Simulation summary

[r²SCAN] ZnO (F-43m), temperature: 300: largest eigenvalue of κ_lat (r2SCAN, phonon BTE, T = 300 K) = 53.15 W m-1 K-1, r2SCAN-BTE orientationally averaged lattice thermal conductivity at room temperature in the isotopically pure limit = 59.73 W m-1 K-1, fractional four-phonon contribution to the inverse lifetime of heat-carrying phonons at room temperature from Boltzmann transport theory at the r2SCAN level = 13.6 %, mean free path above which phonons carry half of the heat at room temperature (Boltzmann transport, r²SCAN) = 123.4 nm, lattice thermal conductivity along the a axis at room temperature from the Boltzmann transport equation with r2SCAN = 53.15 W m-1 K-1, lattice thermal conductivity along the b axis at room temperature (BTE, r2SCAN) = 53.15 W m-1 K-1; vs lab value: ZnO (wurtzite, P63mc): thermal conductivity = 60 W/(m K) (in the basal plane)
[r²SCAN] tetragonal rubidium niobate (RbNbO3) (P4mm, no. 99), temperature: 300: largest eigenvalue of κ_lat (r2SCAN, phonon BTE, T = 300 K) = 6.02 W m-1 K-1, r2SCAN-BTE orientationally averaged lattice thermal conductivity at room temperature in the isotopically pure limit = 4.93 W m-1 K-1, fractional four-phonon contribution to the inverse lifetime of heat-carrying phonons at room temperature from Boltzmann transport theory at the r2SCAN level = 9.7 %, mean free path above which phonons carry half of the heat at room temperature (Boltzmann transport, r²SCAN) = 6.8 nm, lattice thermal conductivity along the a axis at room temperature from the Boltzmann transport equation with r2SCAN = 6.02 W m-1 K-1, lattice thermal conductivity along the b axis at room temperature (BTE, r2SCAN) = 6.02 W m-1 K-1
[r²SCAN] tetragonal beryllium orthosilicate (Be2SiO4) (I-42d, no. 122), temperature: 300: largest eigenvalue of κ_lat (r2SCAN, phonon BTE, T = 300 K) = 85.63 W m-1 K-1, r2SCAN-BTE orientationally averaged lattice thermal conductivity at room temperature in the isotopically pure limit = 86.29 W m-1 K-1, fractional four-phonon contribution to the inverse lifetime of heat-carrying phonons at room temperature from Boltzmann transport theory at the r2SCAN level = 2.0 %, mean free path above which phonons carry half of the heat at room temperature (Boltzmann transport, r²SCAN) = 124.4 nm, lattice thermal conductivity along the a axis at room temperature from the Boltzmann transport equation with r2SCAN = 85.63 W m-1 K-1, lattice thermal conductivity along the b axis at room temperature (BTE, r2SCAN) = 85.63 W m-1 K-1
[r²SCAN] orthorhombic RbB2AsO6 (Pna21, no. 33), temperature: 300: largest eigenvalue of κ_lat (r2SCAN, phonon BTE, T = 300 K) = 1.89 W m-1 K-1, r2SCAN-BTE orientationally averaged lattice thermal conductivity at room temperature in the isotopically pure limit = 1.14 W m-1 K-1, fractional four-phonon contribution to the inverse lifetime of heat-carrying phonons at room temperature from Boltzmann transport theory at the r2SCAN level = 23.0 %, mean free path above which phonons carry half of the heat at room temperature (Boltzmann transport, r²SCAN) = 2.0 nm, lattice thermal conductivity along the a axis at room temperature from the Boltzmann transport equation with r2SCAN = 1.09 W m-1 K-1, lattice thermal conductivity along the b axis at room temperature (BTE, r2SCAN) = 0.32 W m-1 K-1
[r²SCAN] 2H-copper aluminum dioxide (P63/mmc, no. 194), temperature: 300: largest eigenvalue of κ_lat (r2SCAN, phonon BTE, T = 300 K) = 79.63 W m-1 K-1, r2SCAN-BTE orientationally averaged lattice thermal conductivity at room temperature in the isotopically pure limit = 64.66 W m-1 K-1, fractional four-phonon contribution to the inverse lifetime of heat-carrying phonons at room temperature from Boltzmann transport theory at the r2SCAN level = 7.4 %, mean free path above which phonons carry half of the heat at room temperature (Boltzmann transport, r²SCAN) = 77.4 nm, lattice thermal conductivity along the a axis at room temperature from the Boltzmann transport equation with r2SCAN = 55.66 W m-1 K-1, lattice thermal conductivity along the b axis at room temperature (BTE, r2SCAN) = 55.66 W m-1 K-1; vs lab value: CuAlO2 (delafossite, R-3m): thermal conductivity = 3.5 W/(m K) (298 K)
[r²SCAN] Tl2Zn3Te4 (C2/c), temperature: 300: largest eigenvalue of κ_lat (r2SCAN, phonon BTE, T = 300 K) = 0.55 W m-1 K-1, r2SCAN-BTE orientationally averaged lattice thermal conductivity at room temperature in the isotopically pure limit = 0.50 W m-1 K-1, fractional four-phonon contribution to the inverse lifetime of heat-carrying phonons at room temperature from Boltzmann transport theory at the r2SCAN level = 22.4 %, mean free path above which phonons carry half of the heat at room temperature (Boltzmann transport, r²SCAN) = 24.2 nm, lattice thermal conductivity along the a axis at room temperature from the Boltzmann transport equation with r2SCAN = 0.48 W m-1 K-1, lattice thermal conductivity along the b axis at room temperature (BTE, r2SCAN) = 0.47 W m-1 K-1
[r²SCAN] monoclinic Cs3KRe2N6 (C2/m, no. 12): largest eigenvalue of κ_lat (r2SCAN, phonon BTE, T = 300 K) = 1.95 W m-1 K-1
[r²SCAN] rhombohedral NaCaI3 (R-3, no. 148): largest eigenvalue of κ_lat (r2SCAN, phonon BTE, T = 300 K) = 0.58 W m-1 K-1
[r²SCAN] orthorhombic BaAgScTe3 (Cmcm, no. 63), temperature: 300: largest eigenvalue of κ_lat (r2SCAN, phonon BTE, T = 300 K) = 1.49 W m-1 K-1, r2SCAN-BTE orientationally averaged lattice thermal conductivity at room temperature in the isotopically pure limit = 1.03 W m-1 K-1, fractional four-phonon contribution to the inverse lifetime of heat-carrying phonons at room temperature from Boltzmann transport theory at the r2SCAN level = 12.5 %, mean free path above which phonons carry half of the heat at room temperature (Boltzmann transport, r²SCAN) = 14.1 nm, lattice thermal conductivity along the a axis at room temperature from the Boltzmann transport equation with r2SCAN = 1.49 W m-1 K-1, lattice thermal conductivity along the b axis at room temperature (BTE, r2SCAN) = 0.74 W m-1 K-1
[r²SCAN] trigonal CaZnGaSi5As2 (P-3m1, no. 164), temperature: 300: largest eigenvalue of κ_lat (r2SCAN, phonon BTE, T = 300 K) = 16.75 W m-1 K-1, r2SCAN-BTE orientationally averaged lattice thermal conductivity at room temperature in the isotopically pure limit = 12.84 W m-1 K-1, fractional four-phonon contribution to the inverse lifetime of heat-carrying phonons at room temperature from Boltzmann transport theory at the r2SCAN level = 11.4 %, mean free path above which phonons carry half of the heat at room temperature (Boltzmann transport, r²SCAN) = 34.0 nm, lattice thermal conductivity along the a axis at room temperature from the Boltzmann transport equation with r2SCAN = 16.75 W m-1 K-1, lattice thermal conductivity along the b axis at room temperature (BTE, r2SCAN) = 16.75 W m-1 K-1
[r²SCAN] tetragonal Ag2ZnSiTe4 (I-4, no. 82), temperature: 300: largest eigenvalue of κ_lat (r2SCAN, phonon BTE, T = 300 K) = 1.22 W m-1 K-1, r2SCAN-BTE orientationally averaged lattice thermal conductivity at room temperature in the isotopically pure limit = 1.24 W m-1 K-1, fractional four-phonon contribution to the inverse lifetime of heat-carrying phonons at room temperature from Boltzmann transport theory at the r2SCAN level = 23.6 %, mean free path above which phonons carry half of the heat at room temperature (Boltzmann transport, r²SCAN) = 56.7 nm, lattice thermal conductivity along the a axis at room temperature from the Boltzmann transport equation with r2SCAN = 1.22 W m-1 K-1, lattice thermal conductivity along the b axis at room temperature (BTE, r2SCAN) = 1.22 W m-1 K-1
[r²SCAN] rhombohedral scandium orthoaluminate (ScAlO3) (R3m, no. 160), temperature: 300: largest eigenvalue of κ_lat (r2SCAN, phonon BTE, T = 300 K) = 22.74 W m-1 K-1, r2SCAN-BTE orientationally averaged lattice thermal conductivity at room temperature in the isotopically pure limit = 21.36 W m-1 K-1, fractional four-phonon contribution to the inverse lifetime of heat-carrying phonons at room temperature from Boltzmann transport theory at the r2SCAN level = 4.0 %, mean free path above which phonons carry half of the heat at room temperature (Boltzmann transport, r²SCAN) = 57.4 nm, lattice thermal conductivity along the a axis at room temperature from the Boltzmann transport equation with r2SCAN = 22.74 W m-1 K-1, lattice thermal conductivity along the b axis at room temperature (BTE, r2SCAN) = 22.74 W m-1 K-1
[r2SCAN+rVV10] orthorhombic CuHg2CdGaTe5 (C2221, no. 20), temperature: 300: largest eigenvalue of κ_lat (r2SCAN, phonon BTE, T = 300 K) = 0.91 W m-1 K-1, r2SCAN-BTE orientationally averaged lattice thermal conductivity at room temperature in the isotopically pure limit = 0.75 W m-1 K-1, 4-phonon to total scattering rate ratio τ_4ph⁻¹/τ_tot⁻¹ for heat-carrying modes at room temperature (r2SCAN with dispersion correction) = 30 %, mean free path above which phonons carry half of the heat at room temperature (Boltzmann transport, r²SCAN) = 8.0 nm, lattice thermal conductivity along the a axis at room temperature from the Boltzmann transport equation with r2SCAN = 0.83 W m-1 K-1, lattice thermal conductivity along the b axis at room temperature (BTE, r2SCAN) = 0.51 W m-1 K-1
[r2SCAN+rVV10] orthorhombic Cs4Zn2SnGeTe8 (F222, no. 22): largest eigenvalue of κ_lat (r2SCAN, phonon BTE, T = 300 K) = 0.71 W m-1 K-1
[r2SCAN+rVV10] monoclinic ScSb3Te6 (C2/m, no. 12), temperature: 300: largest eigenvalue of κ_lat (r2SCAN, phonon BTE, T = 300 K) = 1.78 W m-1 K-1, r2SCAN-BTE orientationally averaged lattice thermal conductivity at room temperature in the isotopically pure limit = 1.35 W m-1 K-1, fractional four-phonon contribution to the inverse lifetime of heat-carrying phonons at room temperature from Boltzmann transport theory at the r2SCAN level = 5.9 %, mean free path above which phonons carry half of the heat at room temperature (Boltzmann transport, r²SCAN) = 43.6 nm, lattice thermal conductivity along the a axis at room temperature from the Boltzmann transport equation with r2SCAN = 1.78 W m-1 K-1, lattice thermal conductivity along the b axis at room temperature (BTE, r2SCAN) = 1.64 W m-1 K-1
[r²SCAN] orthorhombic tungstia (WO3) (Aea2, no. 41), temperature: 300: largest eigenvalue of κ_lat (r2SCAN, phonon BTE, T = 300 K) = 7.96 W m-1 K-1, r2SCAN-BTE orientationally averaged lattice thermal conductivity at room temperature in the isotopically pure limit = 4.29 W m-1 K-1, fractional four-phonon contribution to the inverse lifetime of heat-carrying phonons at room temperature from Boltzmann transport theory at the r2SCAN level = 6.9 %, mean free path above which phonons carry half of the heat at room temperature (Boltzmann transport, r²SCAN) = 15.0 nm, lattice thermal conductivity along the a axis at room temperature from the Boltzmann transport equation with r2SCAN = 7.95 W m-1 K-1, lattice thermal conductivity along the b axis at room temperature (BTE, r2SCAN) = 2.16 W m-1 K-1